Cr-Fe compound Cr<sub>4</sub>Fe (#12) by LDA -> N(E) within ~0.2 eV of E<sub>F</sub> 1.034 states/eV per atom, near-E<sub>F</sub> spin polarization 9.55 %, largest local magnetic moment (spin contribution) 1.357 μ_B
MgCd<sub>2</sub>O<sub>3</sub> (magnesium cadmium oxide) (#9), (010) facet, d<sub>slab</sub> = 5.2 Å by GW (G₀W₀@r²SCAN) -> calculated E<sub>g</sub> 3.47 eV
Au4 O4 Si1 (#86) by PBEsol -> calculated E<sub>g</sub> 0.62 eV
Sc4PSe2S (P2/m), neutral Se-on-S antisite, 32-atom cell by rMS-RPBEl -> N(E) within ~0.4 eV of E<sub>F</sub> 0.439 states/eV per atom
Hf<sub>3</sub>AlN (hafnium aluminum nitride) (#63), calcium-on-hafnium substitution (CaHf) (14-fold site), 16.7% Ca substitution by HSE12s -> N(E) within ~0.4 eV of E<sub>F</sub> 0.417 states/eV per atom
hexagonal erbium(III) hydride, neutral hydrogen vacancy defect (VH) (9-fold site), 24-atom simulation cell by HSE06 (remark: doubtful: the result may owe much to the strain of another method's geometry) -> N(E) within ~0.4 eV of E<sub>F</sub> 0.044 states/eV per atom, near-E<sub>F</sub> spin polarization 62.69 %
Li-Rh-Zn compound LiRhZn (#6) by PET-MAD-S 1.6 (machine-learned potential) -> volume 13.0 Å³/atom
B2 ScCo, tungsten-on-scandium substitution (WSc), 1 out of 16 by AM05 (remark: doubtful: it includes the strain energy of another functional's geometry) -> substitutional energy 0.94 eV
YRh<sub>4</sub>Ge<sub>2</sub> (yttrium rhodium germanide) (#136), platinum-on-rhodium substitution (PtRh), 1 out of 16 by PET-OMat-S (machine-learned potential) -> substitutional energy -0.13 eV
SrTa<sub>4</sub>O<sub>11</sub> (strontium tantalum oxide) (#182), molybdenum-on-tantalum substitution (MoTa) (site 2 of 2), 1 out of 8 by r²SCAN+D3(BJ)-ATM -> net magnetic moment of the simulation cell (spin only) 1 μ_B, largest local magnetic moment (spin contribution) 0.594 μ_B
C1 N2 Nb1 Zr2 (#164) by r²SCAN+SOC (remark: doubtful: it includes the strain energy of another functional's geometry) -> enthalpy of formation -1.40 eV/atom
VW3Co4Ge4 (Pm) by PBEsol -> enthalpy of formation -0.16 eV/atom
Mg-V-Ru compound MgV<sub>5</sub>Ru<sub>6</sub> (#71), (001) facet, d<sub>slab</sub> = 18.9 Å by r²SCAN -> N(E) within ~0.2 eV of E<sub>F</sub> 0.915 states/eV per atom
Ti<sub>2</sub>VO<sub>5</sub> (titanium vanadium oxide) (#15), hafnium-on-titanium substitution (Hf<sub>Ti</sub>), 1 out of 8 by r²SCAN+rVV10 -> net magnetic moment of the simulation cell (spin only) 12 μ_B, largest local magnetic moment (spin contribution) 2.012 μ_B
ScMo2Al4 (I4/mmm), (101) surface, 8.2 Å film by PBEsol -> work function φ 4.53 eV
Ti-Ru-Cu-Rh compound Ti<sub>6</sub>Ru<sub>4</sub>CuRh (#139) by SOGGA -> enthalpy of formation -0.62 eV/atom
La<sub>2</sub>WO<sub>6</sub> (lanthanum tungsten oxide) (#31), (010) facet, d<sub>slab</sub> = 8.8 Å by r²SCAN -> conduction band minimum below the vacuum level 3.09 eV
Sr-Rh-Au-Ga compound SrRhAuGa<sub>2</sub> (#129), (110) facet, d<sub>slab</sub> = 6.5 Å by PBEsol -> N(E) within ~0.2 eV of E<sub>F</sub> 0.535 states/eV per atom
Ge2 Te3 (#162) by MS0 (remark: doubtful: it includes the strain energy of another functional's geometry) -> enthalpy of formation -0.01 eV/atom
Bi1 Ca1 F1 Se2 (#129) by r²SCAN+D3(BJ) -> lattice parameter a 4.031 Å, unit-cell parameter c 14.46 Å, volumetric mass density 6.019 g/cm3, average nearest-neighbor distance ⟨d<sub>NN</sub>⟩ 2.589 Å, average distance from Bi to its 5 nearest neighbors 2.856 Å
Cr-Ir compound CrIr<sub>3</sub> (#221), vanadium-on-iridium substitution, 1 out of 24 by r²SCAN -> lattice parameter a 3.806 Å, average of the 12 shortest interatomic distances from the doping site 2.685 Å, atomic volume change ΔΩ/Ω<sub>0</sub> -0.030 %
KLuO<sub>2</sub> (potassium lutetium oxide) (#194), (11-20) facet, d<sub>slab</sub> = 8.4 Å by HISS+SOC -> conduction band minimum below the vacuum level 0.77 eV
Lu2SiO5 (P21/c), Mn substituting for Si, 1 in 4 by r²SCAN+rVV10 -> net magnetic moment of the simulation cell (spin only) 3 μ_B, largest local magnetic moment (spin contribution) 2.380 μ_B
SrLaCu<sub>2</sub>As<sub>2</sub> (strontium lanthanum copper arsenide) (#164), neutral xenon interstitial defect (Xe<sub>i</sub>), supercell size: 24 atoms, reference: pure elements by r²SCAN+SOC (remark: doubtful: it includes the strain energy of another functional's geometry) -> formation enthalpy 7.07 eV